Calculated properties

Q: What does r2SCAN meta-GGA give for Co3RhCu4Al8 (space group Imm2)?
A: The density of states N(E) averaged over approximately EF ± 0.4 eV is 0.142 states/eV per atom and the enthalpy of mixing ΔH_mix from the Cmme end members RhCuAl2 and CoCuAl2 is 4.889 meV/atom.

Q: What does r2SCAN meta-GGA give for AgCu2I4 (silver copper iodide) (space group P-42m)?
A: The density of states N(E) averaged over approximately EF ± 0.4 eV is 0.780 states/eV per atom.

Task: estimate the r2SCAN meta-GGA result for Pt_{Ga}^{×} in NbPt6Ga intermetallic (space group P4/mmm) (32-atom cell).
Answer: density of states N(E) averaged over approximately EF ± 0.4 eV 0.511 states/eV per atom

Task: estimate the OFR2 result for Mg2TiSn intermetallic (space group P4/mmm).
Answer: density of states N(E) averaged over approximately EF ± 0.4 eV 0.631 states/eV per atom

Task: estimate the r2SCAN+rVV10 result for MnFeSi2 (space group P4/mmm) (remark: doubtful: a missing or small moment may come from starting with too little spin, or none).
Answer: density of states N(E) averaged over approximately EF ± 0.4 eV 0.699 states/eV per atom

Task: estimate the r2SCAN meta-GGA result for Mn2Fe4Co3Ni3 (space group Pm).
Answer: density of states N(E) averaged over approximately EF ± 0.4 eV 0.803 states/eV per atom, spin polarisation in the vicinity of the Fermi level -49.54 % and maximum site-projected spin moment 3.385 Bohr magnetons

Q: What does DFT (PBEsol) give for a neutral Ru vacancy (site 2 of 2) in PbSnRu2O6 (space group R3) (30-atom cell) (remark: doubtful: it relaxed to a cell whose proportions differ from the given one's by over 8%)?
A: The density of states N(E) averaged over approximately EF ± 0.4 eV is 0.564 states/eV per atom, the spin polarisation in the vicinity of the Fermi level is -11.31 %, the total magnetization of the cell is 3.864 Bohr magnetons and the maximum site-projected spin moment is 0.857 Bohr magnetons.

Q: What does r2SCAN+rVV10 give for Ni_{Fe}^{×} in La2FeNiGe4 (lanthanum iron nickel germanide) (space group Amm2) (32-atom cell)?
A: The density of states N(E) averaged over approximately EF ± 0.4 eV is 0.477 states/eV per atom, the spin polarisation in the vicinity of the Fermi level is -16.12 %, the total magnetization of the cell is 7.532 Bohr magnetons and the maximum site-projected spin moment is 2.592 Bohr magnetons.

Q: What does r2SCAN meta-GGA give for Ni2AuSn4 intermetallic (space group C2/m)?
A: The density of states N(E) averaged over approximately EF ± 0.4 eV is 0.355 states/eV per atom.

Q: What does AM05 give for La3NiAl5 (space group P31m)?
A: The density of states N(E) averaged over approximately EF ± 0.4 eV is 0.686 states/eV per atom.

Q: What does DFT (PBEsol) give for Ta2W4GaB7 (tantalum tungsten gallium boride) (space group C2) (remark: doubtful: it relaxed to a cell whose proportions differ from the given one's by over 8%)?
A: The density of states N(E) averaged over approximately EF ± 0.4 eV is 0.332 states/eV per atom and the enthalpy of mixing ΔH_mix from the Immm end members TaW2B4 and TaW2Ga4 is 196.1 meV/atom.

Q: What does r2SCAN meta-GGA give for Be_{Al} in NiAs-type aluminum arsenide (1 in 18)?
A: The density of states N(E) averaged over approximately EF ± 0.4 eV is 0.240 states/eV per atom.

Task: estimate the r2SCAN+D4 result for a neutral Mg-on-La antisite in CaMg2LaAg4 (space group R-3m) (32-atom cell).
Answer: density of states N(E) averaged over approximately EF ± 0.4 eV 0.507 states/eV per atom

Q: What does r2SCAN meta-GGA give for v_{La}^{×} in LaVNiP2 (lanthanum vanadium nickel phosphide) (space group I-4m2) (25-atom cell)?
A: The density of states N(E) averaged over approximately EF ± 0.4 eV is 0.463 states/eV per atom, the spin polarisation in the vicinity of the Fermi level is 37.38 %, the total magnetization of the cell is 7.026 Bohr magnetons and the maximum site-projected spin moment is 1.392 Bohr magnetons.

Task: estimate the HSE06 hybrid DFT result for Si_{Sb} (next to 2 Au and 3 Se) in AuSb3Se3 (space group P21/m) (1 in 12).
Answer: density of states N(E) averaged over approximately EF ± 0.4 eV 0.257 states/eV per atom

Q: What does DFT (PBEsol) give for V_{Au}^{×} (4-fold site) in Au4GeP10 (space group R3m) (30-atom cell)?
A: The density of states N(E) averaged over approximately EF ± 0.4 eV is 0.199 states/eV per atom.

Task: estimate the r2SCAN+SOC result for a neutral Cu-on-Mg antisite in MgAu5Cu4 (space group P4/mmm) (40-atom cell).
Answer: density of states N(E) averaged over approximately EF ± 0.4 eV 0.285 states/eV per atom

Q: What does HSE06 hybrid DFT give for Al_{In} in Hf2Nb2In intermetallic (space group I4/mmm) (1 in 5)?
A: The density of states N(E) averaged over approximately EF ± 0.4 eV is 0.723 states/eV per atom.

Task: estimate the r2SCAN+rVV10 result for v_{S}^{×} (4-fold site) in CoVS3 (cobalt vanadium sulfide) (space group P21/m) (30-atom cell) (remark: doubtful).
Answer: density of states N(E) averaged over approximately EF ± 0.4 eV 0.400 states/eV per atom, spin polarisation in the vicinity of the Fermi level 48.81 %, total magnetization of the cell 11.99 Bohr magnetons and maximum site-projected spin moment 1.552 Bohr magnetons

Q: What does BEEF-vdW give for NbSe2 (space group Cm)?
A: The density of states N(E) averaged over approximately EF ± 0.4 eV is 0.741 states/eV per atom.

Task: estimate the optB88-vdW result for Mg2Sn5 intermetallic (space group P4/mbm) (remark: doubtful).
Answer: density of states N(E) averaged over approximately EF ± 0.4 eV 0.471 states/eV per atom

Task: estimate the EV93 result for WMo2Al8 intermetallic (space group C2/m).
Answer: density of states N(E) averaged over approximately EF ± 0.4 eV 0.190 states/eV per atom

Task: estimate the r2SCAN meta-GGA result for Ni_{Hf}^{×} in Hf3Rh3Ni2B (hafnium rhodium nickel boride) (space group P-62m) (27-atom cell).
Answer: density of states N(E) averaged over approximately EF ± 0.4 eV 0.466 states/eV per atom

Q: What does DFT (PBEsol) give for Co8PdPtNi4 intermetallic (space group Pm)?
A: The density of states N(E) averaged over approximately EF ± 0.4 eV is 1.173 states/eV per atom, the spin polarisation in the vicinity of the Fermi level is -66.27 %, the maximum site-projected spin moment is 1.770 Bohr magnetons and the enthalpy of mixing ΔH_mix from the R3m end members Co4PtNi2 and Co4PdNi2 is -2.019 meV/atom.